Simulation summary

HISS gives a S–vacancy defect pair (S_O–V_Ga) in beta-gallium(III) oxide (mean bond lengths 1.84 Å to the 4 O neighbours of the Ga site and 1.87 Å to the 3 Ga neighbours of the O site, net magnetization 1 μB at charge 0 and 0 μB at charge -1) (remark: the same atoms are lower as another defect; such values missed their lab check) a vertical emission energy if radiative (electron capture at charge 0) of 0.42 eV and a vertical photoionization energy (electron release from charge -1) of 3.19 eV.
HSE06 on r2SCAN+rVV10 geometries predicts that monolayer GaSe-type AlTe on a polar monolayer of α-In2Se3-type In2S3 (1×1 on 1×1 cells, the polar layer strained to fit, the polar layer's dipole away from GaSe-type AlTe, which lies on its sixfold side) (remark: not checked against measurements) has a valence band edge of GaSe-type AlTe relative to the vacuum below the polar layer of -4.583 eV and a conduction band edge of GaSe-type AlTe relative to the vacuum below the polar layer of -2.241 eV.
ωB97M-V/SMD//B3LYP-D4 gives transition state 2 for Si-N bond breaking by H2O in the silicon nitride model cluster SiF3-NHSi(OH)3 in water (3 further explicit waters, in pure water, associative path; at this point: H transfer) a Si-N Wiberg bond order (bond to the leaving group) of 0.75, an intrinsic atomic orbital charge on the central Si of 1.97 e and an intrinsic atomic orbital charge on the leaving N of -1.22 e.
r2SCAN on r2SCAN+rVV10 geometries gives a surface Ti atom (bonded to 2 H and 9 Ti, and to Si of the adsorbate; 0.2 Å above the adsorbate-free surface's top heavy atom) beside the adsorbed product of the step SiH4 → SiH3* + H* on clean Ti(0001) (at a coverage of 0.84/nm²) (remark: the product may have lower forms) a Bader charge of Ti (ground state) of 0.75 e and a Bader charge of Ti (with the core hole, counting its charge) of 0.14 e.